CaRuO2Se [P4/mmm, No. 123]; r²SCAN (remark: doubtful); net magnetic moment μ 0.2 μB per atom
Fe3CoB2 [Fmm2], +1.6% biaxial strain in the (010) plane, other dimensions held; DFT-LDA; net magnetic moment μ 0.9 μB per atom